| compound | symmetry | functional | remark | heat of formation [eV/atom] |
|---|---|---|---|---|
| MgPtIn | F4̄3m, #216 | hybrid DFT (HSE06) | doubtful: it includes the strain energy of another functional's geometry | -0.7 |
| Ti₄RhPd | P4/mmm, #123 | WC | - | -0.6 |
| GeSnS₃Se | Pm, #6 | SCAN | doubtful: it includes the strain energy of another functional's geometry | -0.3 |
| ZrSn2S5Se | Cm | DFT (LDA) | - | -0.9 |
| NbMo₃V₈ | P4̄m2, #115 | PET-OMat-S (machine-learned potential) | - | 0.0 |
| HfSeH2 | R3m | TM | - | -0.9 |
| Cu₃P₂ | P4̄m2, #115 | DFT (r2SCAN) | - | 0.0 |
| Hg₂Pb₅S₄Se₃ | R3m, #160 | DFT-PBEsol | - | -0.4 |
| PtGeS₂Se | C2/m, #12 | DFT (LDA) | doubtful: it includes the strain energy of another functional's geometry | -0.4 |
| BaSrTeBr2 | P2/m | MACE-MPA-0+D3(BJ) (machine-learned potential) | - | -2.2 |
| AgRhS2 | R-3m | SOGGA | - | -0.4 |
| Hf₆VMoSi₄ | C2/m, #12 | DFT (r2SCAN) | - | -0.5 |